DFT results

| formula | space group | system | theory | remark | result |
|---|---|---|---|---|---|
| β-Si3N4 | - | substitutional O on the N site next to the O interstitial (O_N–O_i), on N bonded to 3 Si at 1.73 Å on average, magnetization 1 μB per cell at charge 0 and 0 μB per cell at charge -1 | DD-r2SCAN | such values missed their lab check | effective phonon energy ħΩ in charge state 0, along the 0/-1 configuration coordinate 42 meV; reorganisation energy λ for q = -1, starting at the q = 0 equilibrium geometry 1.41 eV; S (q = -1, from the q = 0 geometry) 31; effective phonon energy ħΩ in charge state -1, along the 0/-1 configuration coordinate 41 meV; emission linewidth at 0 K for electron capture by the 0 charge state 0.54 eV |
| monoclinic ZrO2 | P21/c | Ga on Zr's site, net spin 2 μB at charge +1 and 1 μB at charge 0, in a metastable form at charge 0 | HSE06 | the same atoms are lower as another defect; such values missed their lab check | effective phonon energy ħΩ in charge state +1, along the +1/0 configuration coordinate 28 meV; reorganisation energy λ for q = 0, starting at the q = +1 equilibrium geometry 1.40 eV; S (q = 0, from the q = +1 geometry) 42; effective phonon energy ħΩ in charge state 0, along the +1/0 configuration coordinate 29 meV; emission linewidth at 0 K for electron capture by the +1 charge state 0.49 eV |
| low quartz (SiO2) | - | substitutional Al on the Si site next to substitutional As on the Si site (AlSi–AsSi), net magnetization 1 μB (q = +1), 0 μB (q = 0) | r²SCAN | such values missed their lab check | effective phonon energy ħΩ in charge state +1, along the +1/0 configuration coordinate 33 meV; reorganisation energy λ for q = 0, starting at the q = +1 equilibrium geometry 0.63 eV; S (q = 0, from the q = +1 geometry) 10; effective phonon energy ħΩ in charge state 0, along the +1/0 configuration coordinate 40 meV; emission linewidth at 0 K for electron capture by the +1 charge state 0.55 eV |
| CaF2 | Fm-3m, cubic | F self-interstitial (F_i), net magnetization 0 μB (q = +1), 1 μB (q = 0) | DD-r2SCAN | the spin is unsure; may be a broken-symmetry spin state; one vibration describes it poorly; such values missed their lab check | effective phonon energy ħΩ in charge state +1, along the +1/0 configuration coordinate 26 meV; S (q = 0, from the q = +1 geometry) 130; effective phonon energy ħΩ in charge state 0, along the +1/0 configuration coordinate 25 meV; emission linewidth at 0 K for electron capture by the +1 charge state 0.57 eV |
| corundum (Al2O3) | - | substitutional C on the Al site (CAl), net magnetization 1 μB (q = +2), 0 μB (q = +1) | r²SCAN | such values missed their lab check | effective phonon energy ħΩ in charge state +2, along the +2/+1 configuration coordinate 46 meV; reorganisation energy λ for q = +1, starting at the q = +2 equilibrium geometry 1.05 eV; S (q = +1, from the q = +2 geometry) 14; effective phonon energy ħΩ in charge state +1, along the +2/+1 configuration coordinate 62 meV; emission linewidth at 0 K for electron capture by the +2 charge state 0.73 eV |
| InGaZnO4 | P2/m, monoclinic | substitutional Sn on the In site next to Zn on the Ga site (SnIn–ZnGa), cation-ordered model, 6-fold O-coordinated In site, mean neighbour distance 2.19 Å, spin moment 1 μB at charge +1 and 0 μB at charge 0 | HSE06 | such values missed their lab check | effective phonon energy ħΩ in charge state +1, along the +1/0 configuration coordinate 26 meV; reorganisation energy λ for q = 0, starting at the q = +1 equilibrium geometry 1.08 eV; S (q = 0, from the q = +1 geometry) 29; effective phonon energy ħΩ in charge state 0, along the +1/0 configuration coordinate 32 meV; emission linewidth at 0 K for electron capture by the +1 charge state 0.50 eV |
| cubic BN | - | substitutional C on the N site (CN), net magnetization 1 μB (q = 0), 0 μB (q = -1) | HSE06 | such values missed their lab check | effective phonon energy ħΩ in charge state 0, along the 0/-1 configuration coordinate 108 meV; reorganisation energy λ for q = -1, starting at the q = 0 equilibrium geometry 0.90 eV; S (q = -1, from the q = 0 geometry) 6.2; effective phonon energy ħΩ in charge state -1, along the 0/-1 configuration coordinate 142 meV; emission linewidth at 0 K for electron capture by the 0 charge state 0.85 eV |
| 3C-SiC | - | substitutional Zn on the Si site (ZnSi), net magnetization 1 μB (q = -1), 0 μB (q = -2) | r²SCAN | such values missed their lab check | effective phonon energy ħΩ in charge state -1, along the -1/-2 configuration coordinate 47 meV; reorganisation energy λ for q = -2, starting at the q = -1 equilibrium geometry 0.33 eV; S (q = -2, from the q = -1 geometry) 5.2; effective phonon energy ħΩ in charge state -2, along the -1/-2 configuration coordinate 54 meV |
| bixbyite In2O3 | Ia-3 | Br on O's site, net spin 0 μB at charge +3 and 1 μB at charge +2 | r²SCAN | one charge would lose its carrier to a band; such values missed their lab check | effective phonon energy ħΩ in charge state +3, along the +3/+2 configuration coordinate 27 meV; reorganisation energy λ for q = +2, starting at the q = +3 equilibrium geometry 1.80 eV; S (q = +2, from the q = +3 geometry) 100; effective phonon energy ħΩ in charge state +2, along the +3/+2 configuration coordinate 16 meV |
| zinc-blende InP | F-43m | Na on In's site, net spin 1 μB at charge -1 and 0 μB at charge -2 | DD-r2SCAN | such values missed their lab check | effective phonon energy ħΩ in charge state -1, along the -1/-2 configuration coordinate 12 meV; reorganisation energy λ for q = -2, starting at the q = -1 equilibrium geometry 0.31 eV; S (q = -2, from the q = -1 geometry) 22; effective phonon energy ħΩ in charge state -2, along the -1/-2 configuration coordinate 13 meV; emission linewidth at 0 K for electron capture by the -1 charge state 0.16 eV |
| hexagonal La2O3 | P-3m1, trigonal | O self-interstitial (O_i), net magnetization 1 μB (q = -1), 0 μB (q = -2) | r²SCAN | one charge is never the lowest (negative U); such values missed their lab check | effective phonon energy ħΩ in charge state -1, along the -1/-2 configuration coordinate 21 meV; reorganisation energy λ for q = -2, starting at the q = -1 equilibrium geometry 1.19 eV; S (q = -2, from the q = -1 geometry) 43; effective phonon energy ħΩ in charge state -2, along the -1/-2 configuration coordinate 23 meV; emission linewidth at 0 K for electron capture by the -1 charge state 0.48 eV |
| monoclinic HfO2 | P21/c, monoclinic | substitutional Lu on the Hf site next to substitutional Lu on the Hf site (LuHf–LuHf), net magnetization 1 μB (q = +1), 0 μB (q = 0) | HSE06 | such values missed their lab check | effective phonon energy ħΩ in charge state +1, along the +1/0 configuration coordinate 24 meV; reorganisation energy λ for q = 0, starting at the q = +1 equilibrium geometry 1.29 eV; S (q = 0, from the q = +1 geometry) 41; effective phonon energy ħΩ in charge state 0, along the +1/0 configuration coordinate 27 meV; emission linewidth at 0 K for electron capture by the +1 charge state 0.53 eV |
| MgO | - | substitutional C on the O site (CO), net magnetization 1 μB (q = -1), 0 μB (q = -2) | DD-r2SCAN | such values missed their lab check | effective phonon energy ħΩ in charge state -1, along the -1/-2 configuration coordinate 66 meV; reorganisation energy λ for q = -2, starting at the q = -1 equilibrium geometry 1.20 eV; S (q = -2, from the q = -1 geometry) 16; effective phonon energy ħΩ in charge state -2, along the -1/-2 configuration coordinate 67 meV; emission linewidth at 0 K for electron capture by the -1 charge state 0.70 eV |
| rutile GeO2 | - | substitutional N on the O site (NO), μ_tot(q = +5) = 0 μB, μ_tot(q = +4) = 1 μB, q = +5 in a metastable atomic configuration | r²SCAN | it has rearranged away from the named sites; the same atoms are lower as another defect; an unsure charge correction; one charge would lose its carrier to a band; such values missed their lab check | effective phonon energy ħΩ in charge state +5, along the +5/+4 configuration coordinate 37 meV; reorganisation energy λ for q = +4, starting at the q = +5 equilibrium geometry 1.59 eV; S (q = +4, from the q = +5 geometry) 35; effective phonon energy ħΩ in charge state +4, along the +5/+4 configuration coordinate 40 meV; emission linewidth at 0 K for electron capture by the +5 charge state 0.67 eV |
| tetragonal SrTiO3 | I4/mcm, tetragonal | Ti-site vacancy (VTi), μ_tot(q = -2) = 0 μB, μ_tot(q = -3) = 1 μB, q = -2 in a metastable atomic configuration | r²SCAN | one charge is never the lowest (negative U); one vibration describes it poorly; depends on the cell's size; may include a distortion of the host itself; such values missed their lab check | effective phonon energy ħΩ in charge state -2, along the -2/-3 configuration coordinate 51 meV; effective phonon energy ħΩ in charge state -3, along the -2/-3 configuration coordinate 23 meV |
| anatase TiO2 | I41/amd, tetragonal | Ti-site vacancy (VTi), μ_tot(q = -1) = 1 μB, μ_tot(q = -2) = 0 μB, q = -1 in a metastable atomic configuration | r²SCAN | one charge is never the lowest (negative U); such values missed their lab check | effective phonon energy ħΩ in charge state -1, along the -1/-2 configuration coordinate 27 meV; reorganisation energy λ for q = -2, starting at the q = -1 equilibrium geometry 1.68 eV; S (q = -2, from the q = -1 geometry) 33; effective phonon energy ħΩ in charge state -2, along the -1/-2 configuration coordinate 47 meV |
| Si | - | Pt interstitial (Pt_i), net magnetization 1 μB (q = +1), 0 μB (q = 0) | DD-r2SCAN | such values missed their lab check | effective phonon energy ħΩ in charge state +1, along the +1/0 configuration coordinate 24 meV; reorganisation energy λ for q = 0, starting at the q = +1 equilibrium geometry 0.09 eV; S (q = 0, from the q = +1 geometry) 3.7; effective phonon energy ħΩ in charge state 0, along the +1/0 configuration coordinate 25 meV; emission linewidth at 0 K for electron capture by the +1 charge state 0.12 eV |
| HfZrO4 | Pc, monoclinic | substitutional Y on the Zr site (YZr), net magnetization 2 μB (q = +1), 1 μB (q = 0) | DD-r2SCAN | the same atoms are lower as another defect; such values missed their lab check | effective phonon energy ħΩ in charge state +1, along the +1/0 configuration coordinate 30 meV; reorganisation energy λ for q = 0, starting at the q = +1 equilibrium geometry 1.29 eV; S (q = 0, from the q = +1 geometry) 34; effective phonon energy ħΩ in charge state 0, along the +1/0 configuration coordinate 33 meV; emission linewidth at 0 K for electron capture by the +1 charge state 0.55 eV |